We ran HSE06 on Mg2O12Te3Zn (space group #12) and found that its formation energy is -1.40 eV atom⁻¹. We ran r2SCAN+rVV10 on LiO3Pa (space group #20) and found that its formation energy is -3.36 eV atom⁻¹.